1. Sn₂ZrTiO₆ (Pmm2, orthorhombic): GGA-PBE crystal density 5.428 g/cc, mean NN distance 2.004 Å, unit-cell edge length a 3.955 Å, b lattice parameter 7.842 Å, unit cell dimension c 4.660 Å, mean distance between the tin site and the 4 closest atoms 2.403 Å